Calculated properties

Task: estimate the LAK ΔSCF on r2SCAN geometries result for the O atom (of those within 4 Å) whose 1s level changes most at an O vacancy holding one H (charge +1) in amorphous 1:1:4 indium-gallium-zinc oxide (remark: not checked against measurements; a learned potential made the glass; some sites include a lasting rearrangement of the glass).
Answer: 1σ spread of the O 1s core-level binding-energy shift over 18 sites 0.43 eV

Task: estimate the r2SCAN meta-GGA result for the Sn_In defect in ordered In0.5Al0.5P in P-4m2 (remark: this charge state isn't settled).
Answer: nearest-neighbor Sn-P distance (charge state 0) 2.60 Å and off-center displacement of Sn (charge state 0) 0.01 Å

Q: What does r2SCAN+rVV10 + transition-state theory with a kT/h prefactor give for oxygen vacancy (V_O) close to the interface between amorphous La2O3 and amorphous HfO2 (0.5 Å into the amorphous HfO2 from interface 1, total charge 0, reaction: the O vacancy + H2 → 2 H on its cations) (remark: one path at one site in one model; may include a change elsewhere in the stack; a lower spin state wasn't relaxed; not checked against measurements)?
A: The log10 of the backward rate constant in s⁻¹, including ZPE correction, at 125 °C is -29.7 and the log10 of the backward rate constant in s⁻¹, including ZPE correction, at 400 °C is -12.1.

Q: What does harmonic transition-state theory on r2SCAN+rVV10//rev-vdW-DF2 give for the reaction AlH2(Cp)* → AlH(Cp)* + H* on Al-terminated Ni2Al3(10-11) (remark: the same calculation in rev-vdW-DF2 missed its lab check on barriers)?
A: The log10 of the backward rate constant in site⁻¹ s⁻¹ at 300 °C and unit coverages is 8.2 and the common logarithm of the reaction probability per molecule striking the surface from the gas at 300 °C is 0.0.

Q: What does r2SCAN+rVV10//rev-vdW-DF2 give for the reaction Ru(EtCp)2* → Ru(EtCp)* + (EtCp)* on Ru(0001) precovered with 3.8 CO per nm² (slab area 1.59 × 10⁻¹⁴ cm² per cell) (remark: the same calculation in rev-vdW-DF2 missed its lab check on clean surfaces' barriers; any barrier to entering the layer is left out; the saddle is mainly another motion than the bond's breaking)?
A: The transition-state energy relative to the gas-phase reactant is -0.89 eV.

Q: What does ωB97X-D3(BJ) give for the transition state of the gas-phase ligand exchange Ni(acac)2 + Al(CH3)2Cl → Ni(acac)Cl + Al(acac)(CH3)2 (triplet path, step 2 of 2; acac: acetylacetonate)?
A: The Al-O internuclear distance for the bond formed in going from reactants to products is 1.89 Å and the MBO of the Al–O bond that forms in the reaction is 0.52.

Task: estimate the harmonic transition-state theory on r2SCAN+rVV10//rev-vdW-DF2 result for the reaction Rh(MeCp)(chd)* + O* → Rh(cyclo[C(CH2)CHCHCHCH])(chd)* + OH* on Rh(111) precovered with 7.6 O per nm² (1.57 nm² cell, chd: 1,3-cyclohexadiene) (remark: the same calculation in rev-vdW-DF2 missed its lab check on clean surfaces' barriers; includes a transfer of charge that depends on the cell, and is probably overstated; the layer has a lower arrangement that the search missed; the layer rearranges into a higher form than its reference, and a lower one may exist; the search may have missed a lower arrangement of the layer; the slab's lower magnetic state isn't used; may be too fast, as any rise to the separated fragments isn't counted).
Answer: common logarithm of the rate constant of the forward reaction in s⁻¹ per site, at 200 °C and unit coverages 2.3, common logarithm of the rate constant of the forward reaction in s⁻¹ per site, at 300 °C and unit coverages 4.0 and common logarithm of the rate constant of the forward reaction in s⁻¹ per site, at 400 °C and unit coverages 5.2

Q: What does LAK on r2SCAN geometries give for an O atom (bonded to 1 In and 2 Ga; 2.74 Å from the defect) at interstitial H (charge +1; as a hydroxyl; nearest metals Ga at 2.4 Å, In at 2.6 Å, Ga at 2.7 Å, Ga at 2.9 Å and Ga at 3.0 Å) in amorphous indium gallium oxide with an atomic In:Ga ratio of 1:5 (remark: such values missed their lab check; a learned potential made the glass)?
A: The electric quadrupole coupling constant C_Q of the O-17 nucleus is 4.79 MHz.

Task: estimate the PBEsol on HSE06 geometries result for the W_Hf-Ga_Hf associate in ordered Hf0.5Zr0.5O2 in Pc (polar orthorhombic phase, Hf and Zr in alternate (001) planes, charge 0, spin 1/2, about C1 symmetry, nucleus: O with 1 W at 2.04 Å, 2 Zr at 2.15 to 2.33 Å and 1 Hf at 2.31 Å, 2.04 Å from the atom with the most spin).
Answer: isotropic ¹⁷O HFCC 1.40 MHz, anisotropic ¹⁷O hyperfine coupling constant b (A∥ = a + 2b) -4.67 MHz, ¹⁷O quadrupolar coupling constant C_Q -1.94 MHz and N↑ − N↓ in the atom's Voronoi cell 0.043 electrons

Task: estimate the RPBE on rescaled r2SCAN geometries result for an unsupported 0.41-nm-thick nanosheet with (10-11) faces, made of vanadium silicide VSi2 in P6_222 (9 atomic planes, both surfaces truncated at the Si plane 0.60 Å above the next Si plane).
Answer: highest atom-resolved magnetic moment 1.03 μ_B, lowest signed atom-resolved magnetic moment (positive along the largest moment) -0.02 μ_B and summed site magnetic moments Σm_i per 11-atom cell 1.25 μ_B

Task: estimate the DD-r2SCAN result for the W_i defect in monoclinic HfO2 (total magnetization (μB): 1 for q = +5, 0 for q = +4) (remark: the spin is unsure; an unsure charge correction; the host also self-traps holes; such barriers missed their lab check, and real ones can be far lower).
Answer: classical activation energy for hole capture at charge +4, from the CC diagram 0.67 eV and E_b (Marcus), hole capture, q = +4 0.61 eV

Task: estimate the rev-vdW-DF2 result for an ordered monolayer of the phosphonic acid C11H25O4P (R-PO(OH)2 → RPO3H* + ½ H2, R = 11-hydroxyundecyl) on unfunctionalized RuAl(110) (grafting density 3.19 molecules/nm², 2 per simulation cell) (remark: not checked against measurements; r2SCAN+rVV10's magnetism here may be an artefact).
Answer: monolayer formation energy per molecule from the uncoated substrate and the vapor (negative values favorable) -2.89 eV, area-normalized reaction energy with respect to the uncoated substrate and the vapor (negative values favorable) -9.2 eV/nm² and work function Φ of the uncoated substrate 4.97 eV

Task: estimate the r2SCAN+rVV10 result for the band of the Hf-Si stretch of Si bonded to three Ge and Hf (mixed with the motion of the slab's own bonds; one mode per cell) at the reacting site after the step Si-H* + HfCl4 → Si-HfCl3* + HCl on H-terminated Si0.5Ge0.5(100)-(2×1) (one H per dimer atom) (computational cell 1.2 nm² in area) (remark: not checked against measurements; one random arrangement of the alloy; the product may have lower forms; less sure, as it couples to atoms that were held).
Answer: per-cell infrared absorption intensity for light polarized normal to the surface 7.4 km/mol

Task: estimate the RPBE result for Si hopping along the Ir/TiN coincidence interface (Ir(111) ∥ TiN(111), Ti-terminated) (16:13 surface unit cells, twist angle 13.9°, in-plane strain in TiN of 0.8% and 0.8%) (remark: the same calculation in r2SCAN missed its lab check; an idealized interface; metastable, as the host can rebuild around the defect).
Answer: sum of migration energy along [-101] and any defect formation energy 2.81 eV, sum of migration energy along [1-21] and any defect formation energy 2.81 eV, change in diffusion activation energy from bulk to boundary (direction of lowest activation energy) -0.18 eV and Q_gb − Q_v + E_seg (minimum over directions, E_seg < 0 for segregation) -0.27 eV

Q: What does r2SCAN ΔSCF on r2SCAN+rVV10 geometries give for a surface Zn atom (bonded to 3 O, and to C of the adsorbate; 1.0 Å below the adsorbate-free surface's top heavy atom) beside reacted ZnEt2 (split into C2H5Zn (on O) and C2H5 (on Zn)) on hydroxylated wurtzite ZnO(0001), with 5.6 bridging OH per nm² (coverage 0.92 per nm²) (remark: its lab check passed, but had no case like this; the slab has an unscreened polarization field; other products may be lower)?
A: The final-state relaxation term in BE(Zn 2p3/2) − BE(substrate Zn 2p3/2) is -0.26 eV.

Task: estimate the LAK ΔSCF on r2SCAN geometries result for an In atom (with a share of the trapped electrons; neighbours O at 2.15, 2.17, 2.35 and 2.47 Å; nearest metal Zn at 2.82 Å; 6.72 Å from the defect) at interstitial H (charge -1; as a hydroxyl; nearest metals Zn at 2.5 Å, In at 2.5 Å, Zn at 2.5 Å, In at 2.9 Å and Zn at 3.1 Å) in amorphous indium zinc oxide with an atomic In:Zn ratio of 2:1 (remark: not checked against measurements; a learned potential made the glass; it may ionize in a larger cell; metals trap two of the electrons, and in HSE06 such forms are almost never as stable as charge +1; without the cell's charged background, about 0.2 eV higher per unit of positive charge).
Answer: In 3d BE shift vs. mean In BE of the defect-free film -0.71 eV

Q: What does optB86b-vdW on r2SCAN geometries give for Cd diffusion via vacancies in tantalum carbide TaC in Fm-3m (replacing tantalum, with a tantalum-site vacancy as its partner) (remark: not checked against measurements; an upper bound; activation energies built on it missed their lab check)?
A: The migration barrier in all three dimensions is 5.21 eV and the peak energy of the highest impurity–vacancy exchange step, measured from the most strongly bound impurity–vacancy pair is 1.28 eV.

Task: estimate the HSE06-D3(BJ)//r2SCAN+rVV10 with a CCSD(T) cluster correction result for the etch step (*N)SiF3 + HF(g) + HF(g) → *NH + HF(g) + SiF4(g) (HF breaking the last Si-N back bond, with a second HF as the proton's relay; once the site has reacted with 2 HF) on β-Si3N4(0001) with 6.0 OH and 6.0 NH per nm² (1.50 nm² cell) (remark: r2SCAN+rVV10 missed its lab check on barriers; the adsorbed state has already changed a bond; the surface is metastable, as it has a lower form).
Answer: reaction barrier measured from the adsorbed initial state 1.78 eV

Q: What does r2SCAN molecular dynamics give for a primary N recoil in gallium nitride GaN in P6_3mc (wurtzite phase, 15.7 eV PKA bonded to 4 Ga, 192 atoms, T = 0 K, launched ~3° off [11-20] and 38° off the vector to a bonded neighbor, aimed to miss the N atom 3.2 Å ahead by 0.2 Å, one MD run)?
A: The distance of the primary knock-on atom (PKA) from its initial position at 26.91 fs is 2.32 Å, the distance of the primary knock-on atom (PKA) from its initial position at 38.41 fs is 2.52 Å, the distance of the primary knock-on atom (PKA) from its initial position at 59.07 fs is 2.18 Å, the distance of the primary knock-on atom (PKA) from its initial position at 88.78 fs is 2.52 Å, the distance of the primary knock-on atom (PKA) from its initial position at 130.89 fs is 2.53 Å and the distance of the primary knock-on atom (PKA) from its initial position at 195.81 fs is 2.33 Å.

Q: What does RPBE give for the N_S-F_S associate in 2H-MoS2 (2H polytype, at the measured lattice, charge 0, C3v symmetry, local vibrational mode: the 2nd highest of 3, 2-fold degenerate)?
A: The harmonic wavenumber ν̃ is 599 1/cm.

Task: estimate the r2SCAN meta-GGA result for a Zn atom (bonded to 4 O; 3.74 Å from the defect) at an O vacancy holding one H (charge +1; as H on metal; the missing O was bonded to 1 In and 2 Zn; nearest metals Zn at 1.7 Å, Zn at 1.9 Å, In at 2.2 Å, Zn at 3.3 Å and Zn at 3.5 Å) in amorphous indium zinc oxide with an atomic In:Zn ratio of 1:1 (remark: such values missed their lab check; a learned potential made the glass).
Answer: ⁶⁷Zn NQCC (C_Q) 21.6 MHz and asymmetry η_Q of the quadrupole coupling tensor 0.69

Task: estimate the HSE06 on r2SCAN geometries result for an O atom (bonded to 3 Ga; 2.96 Å from the defect) at an O vacancy (charge 0; the missing O was bonded to 2 Ga and 1 Zn; nearest metals Ga at 1.7 Å, Zn at 1.7 Å, Ga at 2.4 Å, Ga at 3.2 Å and Ga at 3.5 Å) in amorphous gallium zinc oxide with an atomic Ga:Zn ratio of 2:1 (remark: such values missed their lab check; a learned potential made the glass).
Answer: electric quadrupole coupling constant C_Q of the O-17 nucleus 5.62 MHz

Q: What does r2SCAN+rVV10 give for the band of the Si-O stretch of OH bonded to Si (the lower in wavenumber of 2 such; one mode per cell) at the reacting site before the step O-H* + O-Ru(EtCp)* → (O)2Ru* + EtCpH (earlier: Ru(EtCp)(dmpd) binds at O-H and loses dmpd as Hdmpd; dmpd = 2,4-dimethylpentadienyl) on amorphous SiO2 with 4.1 OH/nm² (computational cell 1.5 nm² in area) (remark: one small patch, and a learned potential made the glass)?
A: The bond length averaged over the stretching bonds is 1.638 Å and the bond-parallel Cartesian force constant k_∥ between the two bonded atoms is 24.6 eV/Å².

Q: What does binary-encounter-Bethe (BEB) theory on G0W0 levels//ωB97X-D3(BJ) give for gaseous BBr2(SH) (name: dibromo(sulfanyl)borane) (remark: not checked against measurements)?
A: The electron energy at the peak of the ionisation cross section is 62 eV.

Q: What does HSE06 at r2SCAN's lattice give for the S_P-N_P associate in zinc blende GaP in F-43m (charge +1, Cs symmetry, local vibrational mode: the 3rd highest of 3)?
A: The harmonic wavenumber for a supercell of 64 lattice sites with single-k-point sampling is 471 1/cm.

Q: What does HSE06 hybrid DFT give for the Hg_Sn defect in cassiterite (O2Sn) (total magnetization (μB): 2 for q = 0, 1 for q = -1) (remark: from an extrapolated curve; such barriers missed their lab check, and real ones can be far lower)?
A: The classical thermal barrier for electron capture from the 1D configuration-coordinate model, starting charge state 0 is 0.09 eV.

Task: estimate the r2SCAN ΔSCF on HSE06 geometries result for a Ga atom (bonded to 1 H at 1.83 Å and 4 N at 1.97 to 2.03 Å; bonded to the added H; 3.5 Å into the GaN from the interface at the Ga face (0001) of GaN) at interstitial H (charge -1; 2.9 Å into the GaN from the interface at the Ga face (0001) of GaN) in a stack of epitaxial Al0.25Ga0.75N constrained to the in-plane lattice of its GaN(0001) substrate (remark: atoms' shifts narrowly missed their lab check; one small model of the interface; the alloy is an ordered stand-in).
Answer: Ga 2p binding energy shift referenced to the average in the interior of defect-free GaN -0.67 eV

Q: What does r2SCAN+rVV10 give for a neutral S atom on Si's site in clean silicon(001)-2×1 with its top two layers of germanium (slab model with a 2.36 nm² lateral cell) (remark: includes a rearrangement of the surface)?
A: The ⟨d(S–host)⟩, layer 4, under a dimer row is 2.29 Å.

Q: What does r2SCAN+rVV10 give for a (001) superlattice of perovskite SrTiO3 and SrHfO3 (2 and 2 cation planes in turn, stress-free, space group Pmc21) (remark: not checked against measurements)?
A: The normalised weight w_O at the valence band edge is 0.97, the fractional contribution of titanium to the conduction band edge is 0.85 and the fractional contribution of oxygen to the conduction band edge is 0.12.

Q: What does binary-encounter-Bethe (BEB) theory on G0W0 levels//ωB97X-D3(BJ) give for gaseous LaCp2(SH) (name: bis(cyclopentadienyl)(sulfanyl)lanthanum) (remark: not checked against measurements)?
A: The total ionisation cross section σ_ion for 70 eV electrons is 34.7 Å², the total ionisation cross section σ_ion for 100 eV electrons is 33.1 Å², the total ionisation cross section σ_ion for 200 eV electrons is 25.5 Å², the total ionisation cross section σ_ion for 500 eV electrons is 14.7 Å² and the total ionisation cross section σ_ion for 1000 eV electrons is 8.81 Å².

Task: estimate the harmonic transition-state theory on rev-vdW-DF2 result for SiH2I2(ads) → SiHI2(ads) + H(ads) on Si-terminated tetragonal WSi2(112), CH3-precovered at 4.8 nm⁻² (slab area 1.24 × 10⁻¹⁴ cm² per cell) (remark: this method missed its lab check on clean surfaces' barriers; the surface itself rearranges; the layer rearranges into a higher form than its reference, and a lower one may exist).
Answer: decadic logarithm of the forward rate coefficient in s⁻¹ at 200 °C 1.9, decadic logarithm of the forward rate coefficient in s⁻¹ at 300 °C 3.8, decadic logarithm of the forward rate coefficient in s⁻¹ at 400 °C 5.1, log10 of the backward rate constant in site⁻¹ s⁻¹ at 300 °C and unit coverages 2.1 and log₁₀ of the reaction probability per gas-surface collision at 300 °C, without blocking by the layer -10.6

Q: What does HSE06 (partly with r2SCAN force constants) + T-matrix and Boltzmann transport give for the Zr_Al defect in wurtzite AlN in P6_3mc (q = -1, S = 2/2, n_def = 1×10²⁰ cm⁻³, without phonon–carrier scattering, orientational average) (remark: the same calculation in r2SCAN missed its lab check on dopants that give free carriers; the defect's scattering is probably a little low; leaves out scattering by the defect's spin or reorientation; from a small supercell, whose images affect the defect strongly)?
A: The lattice thermal conductivity κ_L at 200 K is 160 W m⁻¹ K⁻¹, the lattice thermal conductivity κ_L at 400 K is 92.4 W m⁻¹ K⁻¹ and the lattice thermal conductivity κ_L at 600 K is 68.1 W m⁻¹ K⁻¹.